ordered Zn0.5Cd0.25Hg0.25Te (P-42m) / PET-OMat-S (machine-learned potential) / arithmetic mean of the Voigt and Reuss shear moduli: 17.02 GPa / E_VRH: 44.40 GPa / elastic tensor component C11: 51.25 GPa / elastic tensor component C12: 30.34 GPa / elastic tensor component C13: 31.36 GPa / elastic tensor component C33: 52.41 GPa
CdSnO2 (Cmc21) / DFT (PBE) (remark: doubtful: it includes the strain energy of another functional's geometry) / E_form: -1.03 eV/atom
B4N3P (P-6m2) / PBE+D3(BJ) / E_form: -0.23 eV/atom
GeTiO4 (Cmmm) / PBE0 / calculated bandgap: 3.55 eV